tetragonal Fe2Ge2Y (I4/mmm) (in the unit cell of YPt2Ge2) was studied in HSE06, where its calculated bandgap equals 0.00 eV. When unstrained Fe2Ge2Y (ThCr2Si2 type, I4/mmm) is measured, the band gap is 0 eV (a metal, no gap).
Within HSE12, tetragonal HfNi4S4 (I-42m) is found to have a calculated bandgap of 0.00 eV.